Calculated properties

- SrTiO3 (perovskite, 8 f.u. cell, 4 Ba in place of Sr), one quasi-random cell, (111) film clamped to the lattice of SrRuO3, space group Cc: r²SCAN+rVV10 (remark: not checked against measurements; for one orientation of the dopants) largest displacement of O from its ideal site 0.06 Å
- AlH2I(ads) → AlHI(ads) + H(ads) on Al/Cu-terminated η2-CuAl(001) in the b < c < a axis setting: r²SCAN+rVV10//rev-vdW-DF2 (remark: the same calculation in rev-vdW-DF2 missed its lab check; a lower path, on which other bonds change too, may exist; the barrier may be too low, as DFT didn't follow the whole path) activation barrier from the adsorbed reactant 0.80 eV, energy of the transition state relative to the gas-phase reactant -1.66 eV
- Ni3Si in Pm-3m, site-exchange disorder, long-range order 0.74, with 1 for full order and 0 for random, initialized ferromagnetically, frozen ions, averaged over crystal directions: PBEsol + Kubo-Greenwood (remark: not checked against measurements; unreliable and perhaps mostly an artifact, as the method gives even the perfect crystal a sizable resistivity; the host has few or slow carriers, so it may be off severalfold) residual resistivity of one spin channel alone (spin parallel to the starting moments) 250 μΩ cm, residual resistivity of one spin channel alone (spin antiparallel to the starting moments) 260 μΩ cm
- short-circuited Ru(0001)/Hf0.5Zr0.5O2(111)/Ru(0001) capacitor with a polar Pca2_1 film, 6 cation planes thick, ordered alloy, hcp Ru strained to fit the film, abrupt single-domain model, polarization counted from cubic fluorite, with Sn in place of all the outermost cations at its top interface, polarized toward the top interface, at the interface that the polarization points away from: r²SCAN+rVV10 (remark: not checked against measurements) areal density of contacts from the film's O to the electrode's Ru 11.0 per nm², shortest length of contacts from the film's O to the electrode's Ru 1.98 Å, mean length of contacts from the film's O to the electrode's Ru 2.18 Å, areal density of contacts from the film's Zr to the electrode's Ru 17.7 per nm², shortest length of contacts from the film's Zr to the electrode's Ru 2.95 Å, mean length of contacts from the film's Zr to the electrode's Ru 3.44 Å
- OZn, Li_{Zn}-Mg_{Zn} associate, charge 0, spin 1/2, about Cs symmetry, nucleus: O with 3 Zn at 2.01 to 2.02 Å, with the most spin: DD-PBE0 on HSE06 geometries isotropic ¹⁷O hyperfine coupling a -43.9 MHz, axial ¹⁷O hyperfine coupling b (A∥ = a + 2b) -108 MHz, quadrupole coupling eQVzz/h of ¹⁷O -11.4 MHz, net spin on the atom (in its Voronoi cell) 0.718 electrons
- zircon (O4SiZr), V_{Si}, total magnetic moment 0 μB for q = -2 and 1 μB for q = -3, metastable configuration at q = -3: HSE (remark: one charge is never the lowest (negative U); such energies were too low in their lab check) vertical photoionization energy (electron release from charge -3) 1.67 eV, vertical emission energy if radiative (hole capture at charge -3) 4.79 eV
- α-cristobalite SiO2(101) surface with 4.9 single silanol groups per nm², C atom (bonded to 2 H and 2 C; one of 3 alike) of intact adsorbed Y(EtCp)3, adsorbed at a surface density of 0.61 × 10¹⁴ per cm²: HSE06 ΔSCF on r²SCAN+rVV10 geometries (remark: not checked against measurements) core-level C 1s binding-energy shift (relative to C bonded to 2 H and 2 C in gaseous Y(EtCp)3) -0.46 eV
- ordered Mg0.75Cd0.25Te in P-43m, Cr_{Mg}, alloy with an ordered atomic arrangement: DD-RSH-CAM (remark: spin-orbit coupling matters here, and is left out; less sure for a partly filled d or f shell; a charge may not be stable; this method missed its lab check) transition level above valence band (+1/0) 0.11 eV, transition level below conduction band (+1/0) 3.25 eV
- beta-Ga2O3, substitutional vanadium on the gallium site, charge 0, spin 1, on the Ga site with 6 O at a mean 2.00 Å, about Cs symmetry, nucleus: Ga with 6 O at 1.94 to 2.08 Å, 3.11 Å from the atom with the most spin, mean of 2 alike: HSE quadrupole coupling eQVzz/h of ⁶⁹Ga 11.0 MHz, field-gradient asymmetry η 0.20, net spin on the atom (in its Voronoi cell) 0.002 electrons, net s spin on the atom (in its PAW sphere) 0.002 electrons, net p spin on the atom (in its PAW sphere) 0.001 electrons
- free-standing (010) slab of monoclinic (P21/c) HfO2 with 5 cation layers, zero adsorbate coverage: HSE06 on r²SCAN+rVV10 geometries (remark: this method missed its lab check; the k-mesh can miss a band edge) ionisation energy (from the bulk band edge, mean of both faces) 8.99 eV
- organosilicate glass (SiCOH) with CH3/Si = 1/3 (Si30C10O55H30 model), reaction Si-CH3 + CH3OH → Si-OCH3 + CH4 of one molecule with one Si-CH3 bond, at one 1.83 Å bond picked as typical, with the attacked Si bonded to O at 1.61, O at 1.63, O at 1.65 and C at 1.83 Å, and the leaving C to 3 H and 1 Si at angles of 110°, 111° and 112° to the bond, in the product: r²SCAN+rVV10 (remark: the glass is a bond-switching model) Bader charge of the attacked Si 3.25 e, Bader charge of the molecule's O -1.40 e
- amorphous In-Ga-Zn-O (In:Ga:Zn = 1:1:4), Zn atom (neighbours O at 1.92, 1.93, 1.97 and 1.99 Å; nearest metal Ga at 3.14 Å; 2.4 Å from the defect) at interstitial H (charge +1; as a hydroxyl; nearest metals Zn at 2.4 Å, Ga at 2.4 Å, Zn at 2.6 Å, In at 2.7 Å and Ga at 3.3 Å): r²SCAN (remark: not checked against measurements; a learned potential made the glass; includes a lasting rearrangement of the glass; without the cell's charged background, about 0.2 eV higher per unit of positive charge; with the core hole its sign may differ) initial-state Zn 1s binding-energy shift (relative to its element's mean in the defect-free film) 0.07 eV, initial-state Zn 1s binding-energy shift (relative to the same atom without the defect) 0.54 eV
- reaction N2H4* → 2 NH2* on Ru(0001) precovered with 1.3 chd per nm², 1.59 nm² cell, chd: 1,3-cyclohexadiene: optB88-vdW//rev-vdW-DF2 (remark: the same calculation in rev-vdW-DF2 missed its lab check on clean surfaces' barriers; the search may have missed a lower arrangement of the layer; any barrier to entering the layer is left out) energy of the transition state relative to the gas-phase reactant -1.11 eV
- the reaction CH2CC* → CH2* + C2* on Si/Ti-terminated Ti5Si3(0001): optB88-vdW//rev-vdW-DF2 (remark: not checked against measurements; the program warned about an electronic state; an adsorbed atom has sunk below the surface) reaction energy (each species adsorbed separately) -1.64 eV
- the gas-phase dissociative electron attachment e⁻ + LaCp2(SiH3) → LaCp(SiH3) + Cp⁻: B2GP-PLYP-D3(BJ)//ωB97X-D3(BJ) (remark: not checked against measurements) thermochemical threshold energy at 0 K 2.80 eV
- WO3 in P21/c, Re on W's site: r²SCAN unpaired electrons (charge +1) 0.0, unpaired electrons (charge 0) 1
- gaseous FeBr, name: iron monobromide: binary-encounter-Bethe (BEB) theory on G0W0 levels//ωB97X-D3(BJ) (remark: not checked against measurements; a ground state's spin is unsure) peak total electron-impact ionization cross section 8.47 Å², electron energy at the peak of the ionization cross section 62 eV
- amorphous Ga-Zn oxide (Ga:Zn = 2:1), Ga atom (bonded to 4 O at 1.79 to 1.90 Å), defect-free, quenched sample 4: LAK on r²SCAN geometries (remark: such values missed their lab check; a learned potential made the glass) quadrupole coupling C_Q of ⁷¹Ga -23.4 MHz
- amorphous In-Zn-O with In:Zn = 1:1, In atom (bonded to 6 O; 3.58 Å from the defect) at an O vacancy holding one H (charge +1; as H on metal; the missing O was bonded to 2 In and 2 Zn; nearest metals Zn at 1.9 Å, In at 2.1 Å, Zn at 2.6 Å, In at 3.0 Å and In at 3.6 Å): r²SCAN (remark: such values missed their lab check, which had only other elements; a learned potential made the glass) quadrupole coupling C_Q of ¹¹⁵In -230 MHz, field-gradient asymmetry η 0.82
- GaN(10-10) with OH singly capping each uppermost Ga and H singly capping each uppermost N, 6.1 OH per nm² of which are substituted by F, removal of one surface atom as GaF3(g), A = 0.99 nm² per surface cell: RPBE//r²SCAN+rVV10 (remark: not checked against measurements; an upper bound) removal energy (at the easiest site found, with any ligands taken from the surface) 5.40 eV
- (-111) face of bare monoclinic ZrO2, ordered monolayer of the phosphonic acid C6H2F5O3P (R-PO(OH)2 → RPO3H* + H*, R = pentafluorophenyl, H* on a surface anion), packing density 3.38 molecules/nm², 3 per supercell: rev-vdW-DF2 (remark: this kind of calculation missed its lab check; protons moved, so the layer isn't quite the equation's product) monolayer thickness (from the uncoated surface's top atom to the molecules', not counting H) 6.8 Å
- MgZnO2 (Pmc21) with Sn on 6.25% of the Zn sites (1.3×10²¹ cm⁻³), ordered alloy, periodic array of neutral dopants, at the undoped r2SCAN lattice, no spin-orbit coupling: TASK on r²SCAN geometries (remark: not checked against measurements) shift of the valence band edge on doping (aligned at the host's cores) -0.023 eV, spectral weight kept by the valence band edge 87 %, share of the valence band edge on Sn 0.0 %
- HfN/o-HfO2/HfN stack in short circuit ((001)-oriented Pca2_1 film, Hf-terminated (111) electrodes), d = 8 cation planes, B1-phase HfN strained to be commensurate with the film, one domain, abrupt junctions, P referred to the cubic fluorite parent phase: PBEsol on r²SCAN+rVV10 geometries (remark: the same calculation in HSE06 missed its lab check; the electrode is strained by up to 5.8%) electron barrier (interface that the polarization points away from) 0.92 eV, electron barrier (interface that the polarization points toward) 1.63 eV, hole barrier (interface that the polarization points away from) 3.50 eV, hole barrier (interface that the polarization points toward) 2.79 eV
- reaction Ru(acac)2(CO)2(g) + 11/6 SiH3Cl(g) → RuSi(s) + 1/6 SiHCl3(g) + 2 CH3CHO(g) + 4/3 CH3CCH(g) + 2/3 SiCl2(g) + 4 CO(g) + 3 H2(g), acac: acetylacetonate: RPBE//rev-vdW-DF2 (remark: this method missed its lab check, putting depositions too far uphill) electronic reaction energy 6.07 eV, reaction free energy with each gas at 1 bar (200 °C) -0.72 eV, reaction free energy with each gas at 1 bar (300 °C) -1.98 eV, reaction free energy with each gas at 1 bar (400 °C) -3.22 eV
- aqueous cleavage of the Si-Sb bond of SiH2(OH)-SbH2 (a cluster model of antimony-doped silicon) by HF with H3O⁺, with 3 extra water molecules treated explicitly, 1 mol L⁻¹ preassembled etchant, via an associative pathway: LC-ωPBE-D3(BJ)/SMD//B3LYP-D4 (remark: this method missed its lab check; the change with temperature is unreliable) log10 of the Eyring rate per bond in s⁻¹ (80 °C, 1 mol/L of preassociated etchant) -1.2
- wurtzite GaN with Zn on 25% of the cation sites and W on 8.33% of the cation sites, stress-free, one quasi-random Ga32Zn12W4N48 cell, lowest unconstrained path found for polarization reversal in 48 formula units: HSE06 on r²SCAN+rVV10 geometries (remark: not checked against measurements) switching barrier 95.6 meV per formula unit
- Ta_Zn-doped Zn2SnO4 (P4122) at 6.25% site fraction, 1.5×10²¹ Ta/cm³, periodically repeated neutral dopants, site with 6 O neighbors and point symmetry 1, r2SCAN lattice constants of the pristine host, no SOC: LAK on r²SCAN geometries (remark: not checked against measurements; its carriers are neither clearly free nor bound) mean energy of the minority-spin Ta d level in the conduction band (above the valence band edge) 5.36 eV, bottom of the minority-spin Ta d level in the conduction band (above the valence band edge) 4.95 eV, top of the minority-spin Ta d level in the conduction band (above the valence band edge) 5.90 eV, filling of the minority-spin Ta d level in the conduction band 0.0 %, share on Ta of the minority-spin Ta d level in the conduction band 48 %
- amorphous In-Ga-Zn-O (In:Ga:Zn = 4:1:1), O atom (bonded to 4 In; 2.78 Å from the defect) at an O vacancy holding one H (charge +1; as H on metal; the missing O was bonded to 4 In; nearest metals In at 2.1 Å, In at 2.3 Å, In at 2.5 Å, In at 2.6 Å and Ga at 3.3 Å): LAK on r²SCAN geometries (remark: such values missed their lab check; a learned potential made the glass) quadrupole coupling C_Q of ¹⁷O 1.86 MHz
- a-In-Mg-O (In:Mg = 5:1) containing an H_i defect, charge -1, H coordinated by 2 In (1.75 Å, 2.31 Å), nearest-neighbour O of H at 2.45 Å: r²SCAN (remark: a learned potential made the glass; this method's wavenumbers just missed their lab check) highest harmonic wavenumber of H 1710 cm-1, Bader charge of H -0.41 e
- layered hexagonal phase of GaN containing calcium at 16.7% and silicon at 16.7% of the cation sites, constrained to stay flat, on a wurtzite-phase (0001) template at -2% epitaxial strain, single quasirandom Ga32Ca8Si8N48 supercell: r²SCAN+rVV10 (remark: not checked against measurements) energy relative to the wurtzite film 534.9 meV per formula unit
- cubic Sc2O3 in Ia-3, Co on Sc's site, on the 8a site with 6 O neighbours at a mean 2.12 Å: r²SCAN Bader charge of the Co atom (defect charge +2) 1.80 e, Bader charge of the Co atom (defect charge +1) 1.70 e, Bader charge of the Co atom (defect charge -1) 1.37 e, Bader charge of the Co atom (defect charge -2) 0.90 e
- GaP, Cr_{Ga}, charge -2, spin 5/2, about Td symmetry, nucleus: P with 3 Ga at 2.31 Å and 1 Cr at 2.40 Å, 2.4 Å from the atom with the most spin, mean of 4 alike: DD-PBE0 on HSE06 geometries (remark: the isotropic part lacks core polarization) isotropic ³¹P hyperfine coupling a -34.4 MHz, axial ³¹P hyperfine coupling b (A∥ = a + 2b) -0.72 MHz